First-principles data

| Crystal | Functional | Result |
|---|---|---|
| vapor-phase conversion of IrCl3 into IrH(SiHCl2)Cl3 via SiH2Cl2 oxidative addition | ωB97X-D3(BJ) | relative entropy of the step-2-of-2 transition state with respect to the separated reactants at 298 K and 1 bar, triplet pathway -175.3 J/(mol K); ZPVE correction to ΔH‡ (triplet path, step 2 of 2, separated-reactant reference) -0.4 kJ mol⁻¹ |
| gas-phase ligand exchange between SnCl2 and BBr3 to form SnBrCl and BBr2Cl | ωB97X-D3(BJ) | S(TS) − ΣS(isolated starting reactants) at 298 K and 1 bar for step 1 of 2 on the singlet path -166.3 J/(mol K); zero-point part of the activation enthalpy with respect to the separated reactants in step 1 of the 2-step singlet mechanism 0.6 kJ mol⁻¹ |